Relaxed structures from a DFT study of Pb on Se's site in free-standing monolayer 2H-MoSe2

They can include metastable forms and reference structures, such as a clean host or a free molecule. Learned potentials proposed many of the starting structures, and made any amorphous part.

A slab (Mo36PbSe71), relaxed in HSE06:
108
Lattice="19.6876 0 0 -9.8438 17.05 0 0 0 19" pbc="T T F"
Se -0.02 1.907 7.455
Se 3.303 1.898 7.48
Se 6.57 1.898 7.531
Se 9.841 1.896 7.538
Se 13.112 1.898 7.532
Se 16.377 1.901 7.501
Se 1.627 4.692 7.539
Se 11.468 4.743 7.542
Se 14.743 4.75 7.523
Se -1.66 4.758 7.502
Se -3.291 7.587 7.532
Se 0.003 7.57 7.54
Se 13.111 7.589 7.542
Se -4.925 10.421 7.539
Se -1.633 10.414 7.539
Se -3.267 13.25 7.528
Se -6.562 13.253 7.531
Se 0.015 13.252 7.541
Se -8.196 16.084 7.481
Se -4.894 16.087 7.507
Se -1.624 16.096 7.528
Se 1.648 16.098 7.539
Se 4.929 16.104 7.539
Se 8.235 16.137 7.539
Se 4.912 4.736 7.552
Se 8.192 4.742 7.551
Se 3.279 7.554 7.564
Se 6.554 7.579 7.567
Se 9.83 7.586 7.557
Se 1.652 10.408 7.556
Se 4.929 10.415 7.57
Se 8.198 10.427 7.567
Se 11.474 10.426 7.551
Se 3.296 13.256 7.556
Se 6.582 13.275 7.564
Se 9.839 13.271 7.552
Mo 0.124 0.082 9.116
Mo 1.634 2.694 9.116
Mo 18.03 2.85 9.12
Mo -6.554 17.046 9.138
Mo 13.129 0.004 9.185
Mo 16.404 0.04 9.173
Mo 4.913 2.825 9.18
Mo 8.2 2.84 9.191
Mo 11.478 2.845 9.188
Mo 14.755 2.856 9.168
Mo 3.265 5.646 9.201
Mo -0.035 5.664 9.174
Mo 6.552 5.676 9.208
Mo 9.833 5.686 9.201
Mo 13.111 5.691 9.187
Mo 16.389 5.686 9.169
Mo -1.642 8.519 9.186
Mo 1.636 8.509 9.203
Mo 4.914 8.515 9.219
Mo 8.196 8.529 9.215
Mo 11.477 8.533 9.201
Mo 14.76 8.529 9.189
Mo -6.563 11.371 9.192
Mo -3.277 11.363 9.186
Mo 0.005 11.36 9.195
Mo 3.286 11.364 9.21
Mo 6.567 11.379 9.219
Mo 9.845 11.379 9.209
Mo -8.193 14.225 9.18
Mo -4.912 14.202 9.171
Mo -1.632 14.203 9.181
Mo 1.649 14.207 9.195
Mo 4.933 14.22 9.203
Mo 8.227 14.242 9.202
Mo -3.271 17.045 9.17
Mo 0.005 17.048 9.185
Se 3.26 1.837 10.824
Se 6.556 1.881 10.83
Se 9.843 1.891 10.838
Se 13.129 1.902 10.831
Se 16.417 1.919 10.82
Se 1.577 4.617 10.793
Se -1.656 4.712 10.82
Se 4.907 4.709 10.848
Se 11.48 4.737 10.842
Se 14.756 4.742 10.825
Se -3.286 7.571 10.832
Se -0.011 7.553 10.836
Se 13.122 7.582 10.843
Se -4.919 10.422 10.839
Se -1.641 10.411 10.839
Se -6.554 13.274 10.831
Se -3.277 13.26 10.829
Se 0.003 13.259 10.839
Se 9.859 13.288 10.848
Se -4.917 16.1 10.806
Se -1.638 16.099 10.829
Se 1.647 16.107 10.838
Se 4.937 16.124 10.835
Se -8.164 16.151 10.824
Se 8.273 16.219 10.792
Se 8.198 4.727 10.851
Se 3.262 7.545 10.856
Se 6.556 7.57 10.864
Se 9.842 7.579 10.856
Se 1.638 10.409 10.852
Se 4.922 10.42 10.864
Se 8.207 10.43 10.864
Se 11.489 10.429 10.851
Se 3.288 13.268 10.852
Se 6.581 13.295 10.856
Pb -0.085 1.944 11.545

A slab (Mo36PbSe71), relaxed in HSE06:
108
Lattice="19.6876 0 0 -9.8438 17.05 0 0 0 19" pbc="T T F"
Se 0.003 1.896 7.47
Se 3.295 1.894 7.488
Se 6.567 1.896 7.532
Se 9.845 1.897 7.54
Se 13.126 1.899 7.534
Se 16.401 1.897 7.5
Se -1.648 4.74 7.503
Se 1.647 4.749 7.488
Se 4.925 4.738 7.532
Se 8.206 4.738 7.542
Se 11.486 4.738 7.544
Se 14.765 4.738 7.538
Se -3.285 7.576 7.54
Se -0.002 7.58 7.532
Se 3.286 7.581 7.532
Se 6.566 7.579 7.541
Se 9.846 7.579 7.547
Se 13.125 7.579 7.547
Se -4.924 10.418 7.547
Se -1.643 10.42 7.538
Se 1.641 10.42 7.535
Se 4.925 10.42 7.54
Se 8.206 10.419 7.544
Se 11.485 10.419 7.547
Se -6.566 13.258 7.541
Se -3.282 13.258 7.539
Se -0.002 13.26 7.537
Se 3.28 13.258 7.534
Se 6.568 13.259 7.535
Se 9.846 13.259 7.539
Se -8.204 16.095 7.505
Se -4.921 16.1 7.533
Se -1.64 16.102 7.536
Se 1.638 16.103 7.534
Se 4.917 16.099 7.522
Se 8.204 16.097 7.501
Mo 0 0.033 9.119
Mo -1.615 2.826 9.117
Mo 1.635 2.838 9.1
Mo 3.265 0.007 9.163
Mo 6.561 0.003 9.182
Mo 9.843 0 9.187
Mo 13.127 0 9.179
Mo 16.412 0.003 9.158
Mo 4.914 2.839 9.172
Mo 8.202 2.842 9.189
Mo 11.488 2.841 9.19
Mo 14.776 2.841 9.177
Mo -3.275 5.673 9.181
Mo -0.003 5.665 9.162
Mo 3.275 5.679 9.171
Mo 6.562 5.683 9.189
Mo 9.845 5.683 9.195
Mo 13.127 5.682 9.194
Mo -4.92 8.522 9.196
Mo -1.641 8.522 9.185
Mo 1.642 8.522 9.182
Mo 4.922 8.524 9.189
Mo 8.203 8.526 9.195
Mo 11.486 8.525 9.198
Mo -6.564 11.369 9.197
Mo -3.281 11.366 9.192
Mo 0 11.365 9.187
Mo 3.281 11.366 9.187
Mo 6.564 11.369 9.191
Mo 9.844 11.368 9.195
Mo -8.208 14.219 9.183
Mo -4.924 14.209 9.186
Mo -1.642 14.209 9.187
Mo 1.641 14.208 9.184
Mo 4.923 14.209 9.179
Mo 8.208 14.217 9.178
Se 3.236 1.894 10.808
Se 6.55 1.895 10.832
Se 9.844 1.893 10.838
Se 13.139 1.892 10.832
Se 16.452 1.883 10.809
Se -1.611 4.696 10.817
Se 1.618 4.697 10.808
Se 4.912 4.731 10.825
Se 8.2 4.734 10.841
Se 11.487 4.733 10.844
Se 14.775 4.729 10.834
Se -3.273 7.566 10.838
Se 0.002 7.561 10.821
Se 3.276 7.567 10.831
Se 6.559 7.576 10.841
Se 9.843 7.577 10.846
Se 13.128 7.575 10.847
Se -4.92 10.42 10.844
Se -1.638 10.415 10.838
Se 1.641 10.415 10.835
Se 4.921 10.42 10.838
Se 8.202 10.423 10.844
Se 11.484 10.422 10.847
Se -6.568 13.274 10.839
Se -3.283 13.264 10.839
Se 0.001 13.261 10.835
Se 3.284 13.264 10.833
Se 6.567 13.274 10.832
Se 9.842 13.272 10.835
Se -8.222 16.149 10.818
Se -4.935 16.112 10.822
Se -1.644 16.105 10.835
Se 1.644 16.104 10.833
Se 4.931 16.108 10.819
Se 8.217 16.149 10.81
Pb -0.031 1.876 11.53

A slab (Mo36PbSe71, charge -1, net moment 1 μB), relaxed in r2SCAN+rVV10:
108
Lattice="19.822 0 0 -9.911 17.1663 0 0 0 19" pbc="T T F"
Se 0.008 1.916 7.538
Se 3.334 1.903 7.531
Se 16.491 1.895 7.523
Se 1.659 4.783 7.54
Se -8.258 16.228 7.548
Se 4.935 16.2 7.546
Se 8.241 16.207 7.527
Se 6.621 1.905 7.557
Se 9.913 1.905 7.564
Se 13.204 1.904 7.557
Se -1.643 4.758 7.552
Se 4.966 4.775 7.556
Se 8.268 4.772 7.567
Se 11.568 4.771 7.57
Se 14.871 4.768 7.566
Se -3.301 7.622 7.575
Se 0 7.625 7.567
Se 3.308 7.636 7.562
Se 6.613 7.637 7.57
Se 9.918 7.636 7.577
Se 13.22 7.632 7.579
Se -4.957 10.49 7.581
Se -1.655 10.486 7.574
Se 1.648 10.488 7.568
Se 4.956 10.492 7.569
Se 8.264 10.498 7.574
Se 11.566 10.498 7.58
Se -3.306 13.346 7.572
Se -0.006 13.344 7.567
Se 3.295 13.343 7.562
Se 6.604 13.349 7.561
Se -6.612 13.358 7.574
Se 9.913 13.362 7.571
Se -4.95 16.209 7.56
Se -1.651 16.205 7.563
Se 1.641 16.204 7.558
Mo 3.318 0.021 9.208
Mo 19.779 0.029 9.162
Mo 14.863 2.849 9.207
Mo 18.149 2.801 9.164
Mo 1.685 2.858 9.167
Mo 4.968 2.861 9.203
Mo 8.265 2.86 9.22
Mo 11.563 2.857 9.221
Mo -3.294 5.707 9.219
Mo 0.016 5.713 9.214
Mo 3.31 5.724 9.207
Mo 6.615 5.726 9.22
Mo 9.916 5.724 9.228
Mo 13.22 5.719 9.228
Mo -4.949 8.58 9.236
Mo -1.648 8.578 9.229
Mo 1.652 8.582 9.222
Mo 4.957 8.586 9.225
Mo 8.263 8.589 9.23
Mo 11.567 8.588 9.236
Mo -3.302 11.443 9.233
Mo -0.002 11.441 9.227
Mo 3.3 11.442 9.224
Mo 6.606 11.449 9.226
Mo -6.607 11.453 9.236
Mo 9.911 11.456 9.232
Mo -8.263 14.327 9.22
Mo -4.954 14.309 9.226
Mo -1.652 14.302 9.225
Mo 1.646 14.3 9.22
Mo 4.945 14.301 9.213
Mo 8.251 14.318 9.212
Mo -3.298 17.164 9.217
Mo -0.002 17.162 9.219
Mo 3.293 17.159 9.211
Mo 6.586 17.163 9.195
Se 3.295 1.915 10.866
Se 6.606 1.907 10.872
Se 9.912 1.903 10.877
Se 13.219 1.898 10.87
Se 16.532 1.881 10.866
Se -1.622 4.702 10.853
Se 1.654 4.736 10.861
Se 4.957 4.766 10.864
Se 8.261 4.767 10.879
Se 11.568 4.763 10.882
Se 14.878 4.751 10.872
Se -3.291 7.61 10.885
Se 0.005 7.615 10.876
Se 3.302 7.622 10.876
Se 6.608 7.63 10.881
Se 9.913 7.631 10.887
Se 13.22 7.625 10.889
Se -4.954 10.491 10.891
Se -1.65 10.484 10.887
Se 1.652 10.485 10.882
Se 4.954 10.493 10.881
Se 8.258 10.5 10.885
Se 11.562 10.501 10.89
Se -0.001 13.349 10.882
Se -6.615 13.374 10.884
Se -3.305 13.354 10.885
Se 3.3 13.35 10.876
Se 6.605 13.366 10.874
Se 9.905 13.378 10.876
Se -4.957 16.222 10.872
Se -1.653 16.212 10.878
Se 1.649 16.209 10.875
Se 4.947 16.21 10.863
Se -8.288 16.281 10.852
Se 8.249 16.258 10.861
Pb 0.025 1.934 11.477

A slab (Mo36PbSe71, charge -1, net moment 1 μB), relaxed in HSE06:
108
Lattice="19.6876 0 0 -9.8438 17.05 0 0 0 19" pbc="T T F"
Se 0.007 1.903 7.543
Se 3.312 1.891 7.534
Se 16.378 1.883 7.526
Se 1.648 4.749 7.544
Se -8.202 16.118 7.549
Se 4.9 16.091 7.546
Se 8.184 16.098 7.529
Se 6.576 1.893 7.556
Se 9.846 1.893 7.562
Se 13.115 1.891 7.556
Se -1.631 4.726 7.556
Se 4.932 4.743 7.557
Se 8.211 4.739 7.565
Se 11.489 4.738 7.568
Se 14.77 4.736 7.567
Se -3.278 7.57 7.574
Se 0 7.57 7.57
Se 3.285 7.583 7.562
Se 6.568 7.586 7.567
Se 9.85 7.585 7.573
Se 13.13 7.581 7.576
Se -4.923 10.419 7.578
Se -1.644 10.413 7.572
Se 1.636 10.416 7.566
Se 4.922 10.421 7.567
Se 8.207 10.428 7.571
Se 11.487 10.427 7.577
Se -6.567 13.268 7.572
Se -3.284 13.256 7.57
Se -0.006 13.253 7.565
Se 3.272 13.253 7.56
Se 6.559 13.26 7.56
Se 9.846 13.273 7.57
Se -4.918 16.101 7.561
Se -1.64 16.096 7.561
Se 1.63 16.095 7.557
Mo 3.296 0.021 9.203
Mo 6.569 -0.001 9.209
Mo 19.647 0.024 9.156
Mo 1.678 2.838 9.167
Mo 4.937 2.843 9.197
Mo 8.209 2.841 9.211
Mo 11.484 2.839 9.212
Mo 14.76 2.831 9.201
Mo 18.023 2.784 9.162
Mo -3.273 5.67 9.213
Mo 0.015 5.673 9.211
Mo 3.289 5.687 9.201
Mo 6.571 5.688 9.211
Mo 9.849 5.686 9.217
Mo 13.129 5.681 9.219
Mo -4.917 8.522 9.226
Mo -1.638 8.519 9.221
Mo 1.642 8.524 9.215
Mo 4.923 8.528 9.215
Mo 8.207 8.532 9.219
Mo 11.488 8.53 9.224
Mo -6.562 11.375 9.226
Mo -3.28 11.365 9.223
Mo -0.002 11.362 9.218
Mo 3.277 11.364 9.214
Mo 6.561 11.372 9.216
Mo 9.844 11.378 9.221
Mo -8.207 14.229 9.213
Mo -4.92 14.211 9.218
Mo -1.642 14.205 9.216
Mo 1.634 14.203 9.211
Mo 4.911 14.204 9.205
Mo 8.194 14.22 9.205
Mo -0.003 17.046 9.21
Mo 3.269 17.043 9.203
Mo 6.537 17.046 9.189
Se -1.616 4.676 10.844
Se 4.926 4.735 10.85
Se 4.911 16.099 10.849
Se 8.189 16.144 10.847
Se -8.228 16.165 10.841
Se 3.282 1.902 10.856
Se 6.565 1.894 10.857
Se 9.845 1.891 10.861
Se 13.127 1.886 10.856
Se 16.413 1.867 10.854
Se 1.648 4.708 10.852
Se 8.206 4.736 10.862
Se 11.488 4.732 10.865
Se 14.774 4.721 10.858
Se -3.271 7.561 10.87
Se 0.005 7.564 10.862
Se 3.282 7.572 10.861
Se 6.564 7.58 10.864
Se 9.846 7.58 10.869
Se 13.129 7.575 10.872
Se -4.921 10.421 10.873
Se -1.639 10.414 10.871
Se 1.64 10.415 10.866
Se 4.92 10.422 10.865
Se 8.202 10.429 10.868
Se 11.483 10.429 10.873
Se -6.569 13.281 10.868
Se -3.282 13.263 10.869
Se -0.002 13.258 10.865
Se 3.277 13.26 10.861
Se 6.559 13.274 10.858
Se 9.838 13.285 10.86
Se -4.921 16.111 10.857
Se -1.641 16.102 10.862
Se 1.636 16.099 10.859
Pb 0.026 1.925 11.474

A slab (Mo36PbSe71, charge -2), relaxed in r2SCAN+rVV10:
108
Lattice="19.822 0 0 -9.911 17.1663 0 0 0 19" pbc="T T F"
Se 0.001 1.906 7.613
Se 3.316 1.891 7.574
Se 6.61 1.902 7.582
Se 9.91 1.904 7.582
Se 13.213 1.901 7.577
Se 16.51 1.89 7.57
Se -1.643 4.786 7.567
Se 1.644 4.784 7.573
Se 4.951 4.764 7.583
Se 8.257 4.764 7.585
Se 11.564 4.765 7.582
Se 14.871 4.765 7.578
Se -3.3 7.635 7.576
Se 0.001 7.64 7.572
Se 3.301 7.633 7.578
Se 6.605 7.629 7.584
Se 9.911 7.629 7.584
Se 13.218 7.63 7.582
Se -4.954 10.493 7.581
Se -1.65 10.496 7.577
Se 1.651 10.496 7.577
Se 4.955 10.491 7.581
Se 8.259 10.493 7.584
Se 11.565 10.494 7.584
Se -6.602 13.353 7.582
Se -3.3 13.352 7.58
Se 0 13.352 7.578
Se 3.3 13.35 7.577
Se 6.603 13.351 7.579
Se 9.912 13.358 7.583
Se -8.241 16.213 7.578
Se -4.948 16.208 7.579
Se -1.65 16.209 7.58
Se 1.648 16.209 7.578
Se 4.948 16.206 7.574
Se 8.241 16.21 7.573
Mo 1.673 2.87 9.211
Mo 4.96 2.853 9.233
Mo 8.26 2.855 9.24
Mo 11.563 2.855 9.237
Mo 14.863 2.853 9.227
Mo 18.153 2.876 9.208
Mo -3.299 5.73 9.226
Mo -0.002 5.746 9.236
Mo 3.299 5.73 9.23
Mo 6.605 5.72 9.237
Mo 9.911 5.719 9.239
Mo 13.217 5.72 9.234
Mo -4.951 8.586 9.236
Mo -1.648 8.594 9.232
Mo 1.649 8.594 9.233
Mo 4.952 8.586 9.238
Mo 8.258 8.584 9.239
Mo 11.565 8.584 9.238
Mo -6.602 11.446 9.24
Mo -3.3 11.446 9.236
Mo 0.001 11.449 9.235
Mo 3.301 11.446 9.235
Mo 6.603 11.445 9.238
Mo 9.911 11.447 9.238
Mo -8.25 14.305 9.233
Mo -4.945 14.303 9.239
Mo -1.648 14.303 9.237
Mo 1.649 14.302 9.235
Mo 4.946 14.302 9.235
Mo 8.251 14.305 9.232
Mo 9.907 17.144 9.213
Mo -6.586 17.157 9.243
Mo -3.296 17.158 9.239
Mo 0 17.161 9.237
Mo 3.297 17.158 9.234
Mo 6.589 17.153 9.237
Se 3.282 1.902 10.896
Se 6.604 1.901 10.895
Se 9.913 1.903 10.894
Se 13.221 1.9 10.89
Se 16.542 1.902 10.887
Se -1.636 4.755 10.889
Se 1.633 4.754 10.889
Se 4.944 4.763 10.886
Se 8.256 4.765 10.894
Se 11.568 4.765 10.891
Se 14.878 4.761 10.88
Se -3.295 7.628 10.889
Se 0 7.642 10.892
Se 3.295 7.629 10.891
Se 6.603 7.628 10.893
Se 9.912 7.629 10.894
Se 13.22 7.627 10.891
Se -4.951 10.491 10.893
Se -1.65 10.494 10.892
Se 1.651 10.494 10.892
Se 4.952 10.492 10.893
Se 8.259 10.494 10.894
Se 11.564 10.494 10.894
Se -3.299 13.349 10.895
Se -6.604 13.358 10.895
Se 0.001 13.351 10.893
Se 3.3 13.35 10.892
Se 6.604 13.358 10.892
Se 9.911 13.364 10.887
Se -8.266 16.236 10.893
Se -4.945 16.207 10.899
Se -1.648 16.209 10.895
Se 1.65 16.209 10.893
Se 4.946 16.206 10.893
Se 8.263 16.234 10.894
Pb -0.001 1.91 11.433

A slab (Mo36PbSe71, charge -2, net moment 2 μB), relaxed in r2SCAN+rVV10:
108
Lattice="19.822 0 0 -9.911 17.1663 0 0 0 19" pbc="T T F"
Se -0.006 1.918 7.542
Se 3.333 1.897 7.527
Se 16.49 1.903 7.535
Se -1.657 4.776 7.549
Se -8.243 16.212 7.534
Se 8.258 16.227 7.548
Se 6.619 1.905 7.559
Se 9.91 1.907 7.568
Se 13.203 1.906 7.561
Se 1.644 4.757 7.557
Se 4.953 4.768 7.57
Se 8.256 4.771 7.576
Se 11.557 4.772 7.573
Se 14.858 4.774 7.561
Se -3.305 7.632 7.569
Se 0 7.623 7.572
Se 3.301 7.62 7.58
Se 6.605 7.633 7.582
Se 9.906 7.637 7.581
Se 13.211 7.636 7.576
Se -4.957 10.492 7.576
Se -1.648 10.486 7.575
Se 1.656 10.484 7.579
Se 4.958 10.49 7.586
Se 8.258 10.498 7.585
Se 11.56 10.499 7.581
Se -3.296 13.344 7.568
Se 0.005 13.344 7.573
Se 3.307 13.345 7.576
Se -6.605 13.351 7.567
Se 6.613 13.36 7.578
Se 9.911 13.366 7.576
Se -4.937 16.203 7.554
Se -1.643 16.205 7.564
Se 1.651 16.206 7.568
Se 4.95 16.211 7.564
Mo 0.032 0.034 9.165
Mo 3.323 0.004 9.199
Mo 6.618 -0.001 9.214
Mo 9.912 -0.002 9.222
Mo 13.21 0 9.219
Mo 16.506 0.021 9.209
Mo 1.675 2.802 9.17
Mo 4.961 2.848 9.209
Mo 18.141 2.846 9.172
Mo 8.259 2.857 9.223
Mo 11.559 2.859 9.223
Mo 14.856 2.86 9.207
Mo -0.012 5.712 9.218
Mo 3.295 5.704 9.222
Mo 6.602 5.721 9.23
Mo 9.908 5.725 9.23
Mo 13.211 5.725 9.223
Mo 16.514 5.72 9.212
Mo -4.954 8.584 9.229
Mo -1.651 8.578 9.226
Mo 1.647 8.575 9.232
Mo 4.951 8.577 9.238
Mo 8.255 8.589 9.238
Mo 11.561 8.588 9.233
Mo -3.301 11.443 9.227
Mo 0.004 11.439 9.23
Mo 3.304 11.443 9.235
Mo -6.606 11.452 9.23
Mo 6.61 11.455 9.238
Mo 9.91 11.459 9.235
Mo -8.25 14.322 9.215
Mo -4.949 14.301 9.218
Mo -1.647 14.3 9.223
Mo 1.655 14.3 9.227
Mo 4.954 14.311 9.228
Mo 8.265 14.331 9.222
Se 3.293 1.886 10.869
Se 6.605 1.901 10.873
Se 9.91 1.905 10.878
Se 13.217 1.907 10.873
Se 16.527 1.912 10.868
Se -1.651 4.729 10.862
Se 1.626 4.703 10.857
Se 4.946 4.752 10.873
Se 8.255 4.763 10.881
Se 11.563 4.767 10.879
Se 14.866 4.764 10.867
Se -3.3 7.618 10.878
Se -0.004 7.613 10.879
Se 3.293 7.608 10.884
Se 6.604 7.626 10.89
Se 9.909 7.632 10.887
Se 13.215 7.629 10.882
Se -4.955 10.493 10.883
Se -1.651 10.483 10.882
Se 1.652 10.483 10.887
Se 4.956 10.491 10.889
Se 8.26 10.501 10.891
Se 11.564 10.501 10.885
Se 0.001 13.349 10.881
Se -6.607 13.367 10.877
Se -3.3 13.351 10.878
Se 3.306 13.353 10.885
Se 6.617 13.376 10.883
Se 9.917 13.381 10.877
Se -4.948 16.213 10.863
Se -1.649 16.209 10.875
Se 1.654 16.213 10.877
Se 4.957 16.223 10.872
Se -8.253 16.264 10.861
Se 8.284 16.281 10.857
Pb -0.017 1.939 11.473

A slab (Mo36PbSe71, charge -2), relaxed in HSE06:
108
Lattice="19.6876 0 0 -9.8438 17.05 0 0 0 19" pbc="T T F"
Se 0 1.895 7.625
Se 3.294 1.879 7.578
Se 6.567 1.889 7.586
Se 9.844 1.891 7.589
Se 13.121 1.889 7.586
Se 16.394 1.879 7.579
Se 4.917 4.734 7.588
Se 8.202 4.733 7.59
Se 11.486 4.733 7.59
Se 14.77 4.734 7.588
Se -1.633 4.756 7.578
Se 1.633 4.755 7.579
Se -3.278 7.585 7.586
Se 0 7.586 7.586
Se 3.278 7.585 7.585
Se 6.559 7.579 7.59
Se 9.844 7.578 7.592
Se 13.129 7.579 7.59
Se -4.919 10.422 7.589
Se -1.639 10.425 7.587
Se 1.639 10.425 7.587
Se 4.919 10.422 7.589
Se 8.201 10.422 7.59
Se 11.487 10.422 7.59
Se -6.555 13.261 7.585
Se -3.276 13.261 7.587
Se 0 13.261 7.588
Se 3.276 13.26 7.587
Se 6.555 13.261 7.585
Se 9.844 13.267 7.588
Se -8.183 16.1 7.579
Se -4.915 16.099 7.586
Se -1.637 16.099 7.587
Se 1.637 16.099 7.587
Se 4.915 16.099 7.586
Se 8.183 16.1 7.578
Mo 4.929 2.834 9.229
Mo 8.205 2.837 9.238
Mo 11.483 2.837 9.238
Mo 14.758 2.834 9.229
Mo 1.668 2.857 9.211
Mo 18.02 2.859 9.211
Mo -3.278 5.694 9.229
Mo -0.001 5.705 9.239
Mo 3.278 5.694 9.229
Mo 6.561 5.683 9.236
Mo 9.844 5.681 9.238
Mo 13.127 5.683 9.236
Mo -4.918 8.529 9.238
Mo -1.639 8.536 9.236
Mo 1.639 8.536 9.236
Mo 4.918 8.529 9.238
Mo 8.201 8.526 9.238
Mo 11.486 8.526 9.238
Mo -6.557 11.369 9.238
Mo -3.277 11.369 9.238
Mo 0 11.371 9.238
Mo 3.277 11.369 9.238
Mo 6.557 11.368 9.238
Mo 9.844 11.369 9.236
Mo -8.192 14.206 9.229
Mo -4.912 14.205 9.236
Mo -1.637 14.206 9.238
Mo 1.637 14.206 9.238
Mo 4.911 14.205 9.236
Mo 8.192 14.206 9.229
Mo -6.544 17.04 9.239
Mo -3.273 17.043 9.236
Mo 0 17.045 9.238
Mo 3.273 17.043 9.236
Mo 6.545 17.039 9.239
Mo 9.843 17.019 9.211
Se 3.268 1.89 10.885
Se 6.559 1.889 10.885
Se 9.844 1.891 10.887
Se 13.128 1.889 10.885
Se 16.42 1.89 10.884
Se -1.63 4.728 10.885
Se 1.629 4.727 10.884
Se 4.912 4.731 10.875
Se 8.2 4.734 10.885
Se 11.488 4.734 10.885
Se 14.776 4.73 10.875
Se -3.275 7.578 10.885
Se 0 7.589 10.887
Se 3.275 7.578 10.885
Se 6.558 7.577 10.885
Se 9.844 7.578 10.885
Se 13.129 7.577 10.885
Se -4.919 10.422 10.887
Se -1.639 10.423 10.889
Se 1.639 10.423 10.889
Se 4.919 10.422 10.887
Se 8.202 10.424 10.885
Se 11.485 10.424 10.885
Se -6.559 13.267 10.885
Se -3.278 13.261 10.888
Se 0 13.261 10.89
Se 3.278 13.261 10.889
Se 6.559 13.267 10.885
Se 9.844 13.273 10.875
Se -8.206 16.117 10.884
Se -4.913 16.098 10.887
Se -1.638 16.1 10.889
Se 1.638 16.1 10.889
Se 4.913 16.098 10.887
Se 8.206 16.117 10.885
Pb 0 1.895 11.422

A slab (Mo36PbSe71, charge +2), relaxed in HSE06:
108
Lattice="19.6876 0 0 -9.8438 17.05 0 0 0 19" pbc="T T F"
Se -0.001 1.894 7.311
Se 3.278 1.921 7.418
Se 16.408 1.921 7.419
Se -1.662 4.72 7.419
Se 1.662 4.72 7.418
Se -8.228 16.092 7.419
Se 8.227 16.091 7.419
Se 6.56 1.908 7.481
Se 9.844 1.903 7.491
Se 13.127 1.908 7.482
Se 4.93 4.741 7.482
Se 8.206 4.741 7.493
Se 11.482 4.741 7.494
Se 14.758 4.74 7.483
Se -3.292 7.568 7.481
Se 0 7.574 7.467
Se 3.292 7.569 7.481
Se 6.568 7.577 7.493
Se 9.844 7.578 7.498
Se 13.119 7.577 7.493
Se -4.93 10.415 7.49
Se -1.646 10.415 7.479
Se 1.645 10.415 7.479
Se 4.929 10.415 7.491
Se 8.206 10.415 7.494
Se 11.481 10.414 7.493
Se -6.576 13.256 7.481
Se -3.287 13.259 7.478
Se 0 13.261 7.48
Se 3.287 13.259 7.479
Se 6.575 13.256 7.482
Se 9.843 13.252 7.483
Se -4.925 16.105 7.467
Se -1.642 16.109 7.479
Se 1.642 16.109 7.479
Se 4.925 16.104 7.467
Mo -0.001 0.085 9.013
Mo -1.567 2.799 9.013
Mo 1.567 2.799 9.013
Mo 3.233 0.028 9.078
Mo 6.551 0.01 9.124
Mo 9.844 0.004 9.134
Mo 13.137 0.01 9.125
Mo 16.454 0.027 9.078
Mo 4.895 2.845 9.124
Mo 8.196 2.846 9.143
Mo 11.491 2.846 9.143
Mo 14.792 2.845 9.125
Mo 0 5.627 9.078
Mo 3.27 5.658 9.124
Mo 6.562 5.683 9.145
Mo 13.125 5.683 9.145
Mo 16.417 5.658 9.125
Mo -1.644 8.509 9.124
Mo 1.643 8.51 9.124
Mo 4.922 8.517 9.143
Mo 14.765 8.517 9.143
Mo -3.285 11.364 9.133
Mo 0 11.36 9.128
Mo 3.285 11.364 9.134
Mo 6.57 11.37 9.143
Mo 9.844 11.367 9.145
Mo 13.117 11.37 9.143
Mo -4.937 14.213 9.124
Mo -1.647 14.212 9.128
Mo 1.646 14.212 9.128
Mo 4.936 14.213 9.125
Mo 8.219 14.229 9.125
Mo 11.468 14.23 9.124
Mo 9.844 5.684 9.15
Mo 8.203 8.525 9.15
Mo 11.484 8.525 9.15
Se 3.187 1.887 10.732
Se 16.5 1.886 10.733
Se -1.587 4.658 10.733
Se 1.587 4.658 10.733
Se -8.244 16.188 10.733
Se 8.243 16.188 10.733
Se 6.54 1.895 10.781
Se 9.843 1.894 10.79
Se 13.147 1.895 10.782
Se 4.913 4.731 10.784
Se 8.201 4.734 10.8
Se 11.486 4.734 10.8
Se 14.774 4.731 10.784
Se 0 7.534 10.751
Se -3.271 7.558 10.781
Se 3.271 7.558 10.781
Se 6.56 7.576 10.8
Se 9.844 7.578 10.803
Se 13.128 7.577 10.8
Se -4.922 10.42 10.79
Se -1.64 10.408 10.778
Se 1.639 10.408 10.778
Se 4.921 10.419 10.79
Se 8.203 10.422 10.8
Se 11.485 10.422 10.8
Se -6.575 13.28 10.781
Se -3.29 13.267 10.778
Se 0 13.261 10.776
Se 3.29 13.267 10.779
Se 6.574 13.279 10.782
Se 9.844 13.27 10.784
Se -4.959 16.124 10.751
Se -1.651 16.107 10.778
Se 1.65 16.107 10.779
Se 4.959 16.124 10.751
Pb -0.011 1.887 11.689
